At the r2SCAN level, NbTi2O6 (P42/mnm) shows a D_calc of 4.802 g/cm^3, a mean nearest-neighbour distance of 1.981 Å, a unit-cell parameter a of 4.682 Å, a c lattice constant of 8.981 Å and an average Ti-site bond length (6 nearest neighbors) of 1.986 Å. At the r2SCAN level, orthorhombic La2Ni2O5 (Pbam) shows a D_calc of 7.340 g/cm^3, a mean nearest-neighbour distance of 2.006 Å, a unit-cell parameter a of 5.383 Å, a unit-cell edge length b of 10.55 Å, a c lattice constant of 3.784 Å and an average Ni-site bond length (4 nearest neighbors) of 1.894 Å. According to r2SCAN+rVV10, hexagonal lead(II) telluride (P63mc) has a D_calc of 7.493 g/cm^3, a mean nearest-neighbour distance of 3.006 Å, a unit-cell parameter a of 4.381 Å, a c lattice constant of 17.85 Å and an average Te-site bond length (3 nearest neighbors) of 3.006 Å. Measurements on PbTe (Fm-3m) find a density of 8.16 g/cm³ (given as specific gravity). According to r2SCAN, Pd2CuGe (Pmmn) has a D_calc of 10.40 g/cm^3, a mean nearest-neighbour distance of 2.634 Å, a unit-cell parameter a of 4.433 Å, a unit-cell edge length b of 5.608 Å, a c lattice constant of 4.482 Å and an average Ge-site bond length (12 nearest neighbors) of 2.722 Å. According to r2SCAN, orthorhombic NiPdPb2O8 (Imm2) has a D_calc of 8.269 g/cm^3, a mean nearest-neighbour distance of 1.950 Å, a unit-cell parameter a of 6.618 Å, a unit-cell edge length b of 6.655 Å, a c lattice constant of 6.452 Å and an average Pb-site bond length (6 nearest neighbors) of 2.138 Å. According to r2SCAN, orthorhombic Sr2Os4GeP3 (Amm2) has a D_calc of 9.899 g/cm^3, a mean nearest-neighbour distance of 2.524 Å, a unit-cell parameter a of 5.852 Å, a unit-cell edge length b of 5.851 Å, a c lattice constant of 10.79 Å and an average Os-site bond length (4 nearest neighbors) of 2.361 Å. According to r2SCAN, Nb2WSi3C6 (P3m1) has a D_calc of 6.034 g/cm^3, a mean nearest-neighbour distance of 1.946 Å, a unit-cell parameter a of 3.190 Å, a c lattice constant of 16.43 Å and an average Nb-site bond length (4 nearest neighbors) of 2.080 Å. According to r2SCAN, monoclinic SrCu5Te6 (C2/m) has a D_calc of 6.384 g/cm^3, a mean nearest-neighbour distance of 2.624 Å, a unit-cell parameter a of 7.807 Å, a unit-cell edge length b of 12.15 Å, a c lattice constant of 7.035 Å and a lattice parameter β (conventional cell) of 114.1 deg. According to r2SCAN, tetragonal AgAuIn2Te4 (I-42m) has a D_calc of 6.445 g/cm^3, a mean nearest-neighbour distance of 2.766 Å, a unit-cell parameter a of 6.434 Å, a c lattice constant of 13.00 Å and an average Au-site bond length (4 nearest neighbors) of 2.736 Å. At the r2SCAN level, tetragonal RuCo8 (I4/mmm) shows a D_calc of 9.330 g/cm^3, a mean nearest-neighbour distance of 2.460 Å, a unit-cell parameter a of 7.557 Å, a c lattice constant of 3.569 Å and an average Co-site bond length (12 nearest neighbors) of 2.516 Å. At the r2SCAN level, NiTiO3 (R32) (R32 order with 12% unlike pairs) shows a D_calc of 5.010 g/cm^3, a mean nearest-neighbour distance of 1.914 Å, a unit-cell parameter a of 5.068 Å and a c lattice constant of 27.64 Å. Experimentally, NiTiO3 (R-3) has a density of 5.08 g/cm³. At the r2SCAN level, orthorhombic W2Ru2Cu3Ni (Cmmm) shows a D_calc of 13.07 g/cm^3 and a mean nearest-neighbour distance of 2.558 Å. According to PBEsol, orthorhombic LiHTe (Pmc21) has a D_calc of 3.362 g/cm^3, a mean nearest-neighbour distance of 2.054 Å, a unit-cell parameter a of 6.772 Å, a unit-cell edge length b of 4.447 Å, a c lattice constant of 8.892 Å and a mean first-shell distance at the Te site of 1.684 Å. According to r2SCAN, monoclinic Ni6Ga2Al (C2/m) has a D_calc of 8.368 g/cm^3, a mean nearest-neighbour distance of 2.440 Å, a unit-cell parameter a of 4.419 Å, a unit-cell edge length b of 12.56 Å, a c lattice constant of 4.176 Å and a lattice parameter β (conventional cell) of 117.4 deg. At the r2SCAN level, rhombohedral Na2LiCu3Ge6 (R32) shows a D_calc of 4.432 g/cm^3, a mean nearest-neighbour distance of 2.568 Å, a unit-cell parameter a of 6.772 Å, a c lattice constant of 19.22 Å and a mean first-shell distance at the Ge site of 2.469 Å. At the HSE06 level, rhombohedral ZnSc2SnO6 (R3) shows a D_calc of 5.272 g/cm^3, a mean nearest-neighbour distance of 2.037 Å, a unit-cell parameter a of 5.312 Å, a c lattice constant of 14.31 Å and an average Sc-site bond length (6 nearest neighbors) of 2.128 Å. According to HSE06+D3, orthorhombic LiSbS2 (Pnma) has a D_calc of 3.720 g/cm^3, a mean nearest-neighbour distance of 2.420 Å, a unit-cell edge length b of 3.847 Å, a c lattice constant of 15.14 Å and an average Li-site bond length (4 nearest neighbors) of 2.436 Å. According to PBEsol, tetragonal MnFe3 (P4/mmm) has a D_calc of 8.593 g/cm^3, a mean nearest-neighbour distance of 2.406 Å, a unit-cell parameter a of 2.766 Å, a c lattice constant of 5.618 Å and a shortest Fe–X distance (X any atom) of 2.403 Å. At the r2SCAN level, rhombohedral SrGeCl6 (R-3m) shows a D_calc of 2.736 g/cm^3, a mean nearest-neighbour distance of 2.391 Å, a c lattice constant of 7.388 Å and a mean first-shell distance at the Cl site of 2.305 Å. According to r2SCAN, orthorhombic Cd4SSe3 (Pmm2) has a D_calc of 5.340 g/cm^3, a mean nearest-neighbour distance of 2.602 Å, a unit-cell parameter a of 4.292 Å, a unit-cell edge length b of 8.590 Å, a c lattice constant of 6.062 Å and an average Cd-site bond length (4 nearest neighbors) of 2.628 Å. At the HSE06+D3 level, monoclinic As4Se5 (P21/m) shows a D_calc of 4.407 g/cm^3, a mean nearest-neighbour distance of 2.381 Å, a unit-cell parameter a of 7.612 Å, a unit-cell edge length b of 8.381 Å, a c lattice constant of 8.372 Å and a lattice parameter β (conventional cell) of 101.5 deg. According to rev-vdW-DF2, monoclinic Ge2RhSe2Te2 (C2/m) has a D_calc of 6.457 g/cm^3, a mean nearest-neighbour distance of 2.525 Å, a unit-cell parameter a of 11.50 Å, a unit-cell edge length b of 3.831 Å, a c lattice constant of 8.619 Å and a lattice parameter β (conventional cell) of 116.4 deg. According to r2SCAN+D3(BJ), monoclinic In2STe2 (P2/m) has a D_calc of 6.075 g/cm^3, a mean nearest-neighbour distance of 2.732 Å, a unit-cell parameter a of 7.075 Å, a unit-cell edge length b of 4.109 Å, a c lattice constant of 9.929 Å and a lattice parameter β (conventional cell) of 101.7 deg. At the r2SCAN level, cubic RuAuP (F-43m) shows a D_calc of 11.81 g/cm^3, a mean nearest-neighbour distance of 2.467 Å, a unit-cell parameter a of 5.698 Å and an average Au-site bond length (4 nearest neighbors) of 2.467 Å. At the r2SCAN level, rhombohedral tantalum metal (R-3m) shows a D_calc of 16.17 g/cm^3, a mean nearest-neighbour distance of 2.906 Å, a unit-cell parameter a of 2.906 Å, a c lattice constant of 22.87 Å and an average Ta-site bond length (12 nearest neighbors) of 2.975 Å. Experimentally, Ta (bcc, Im-3m) has a density of 16.66 g/cm³ (298 K). According to r2SCAN, triclinic Co2NiIr2Al5 (P1) (P1 configuration) has a D_calc of 9.379 g/cm^3, a mean nearest-neighbour distance of 2.470 Å, a unit-cell parameter a of 6.496 Å, a unit-cell edge length b of 6.503 Å and a c lattice constant of 6.539 Å. According to PBEsol, triclinic Ag2InAlS2TeSe (P1) has a D_calc of 5.195 g/cm^3, a mean nearest-neighbour distance of 2.416 Å, a unit-cell parameter a of 5.937 Å, a unit-cell edge length b of 5.948 Å and a c lattice constant of 17.48 Å. According to r2SCAN, rhombohedral MgZn4S2Se3 (R3m) has a D_calc of 4.420 g/cm^3, a mean nearest-neighbour distance of 2.391 Å, a unit-cell parameter a of 3.965 Å, a c lattice constant of 48.57 Å and an average Zn-site bond length (4 nearest neighbors) of 2.420 Å. According to r2SCAN, cubic AuPbBi (F-43m) has a D_calc of 11.82 g/cm^3, a mean nearest-neighbour distance of 3.035 Å, a unit-cell parameter a of 7.010 Å and a shortest Au–X distance (X any atom) of 3.035 Å. According to r2SCAN, cubic IrGe2 (Fm-3m) has a D_calc of 10.80 g/cm^3, a mean nearest-neighbour distance of 2.564 Å, a unit-cell parameter a of 5.921 Å and an average Ge-site bond length (4 nearest neighbors) of 2.564 Å. According to r2SCAN, monoclinic Hf6SiGe5 (C2) has a D_calc of 11.37 g/cm^3, a mean nearest-neighbour distance of 2.627 Å, a unit-cell parameter a of 8.503 Å, a unit-cell edge length b of 9.974 Å, a c lattice constant of 5.345 Å and a lattice parameter β (conventional cell) of 109.5 deg. According to PBEsol, cubic SrCr7O12 (Im-3) has a D_calc of 5.442 g/cm^3, a mean nearest-neighbour distance of 1.963 Å, a unit-cell parameter a of 7.323 Å and a mean first-shell distance at the Cr site of 1.940 Å.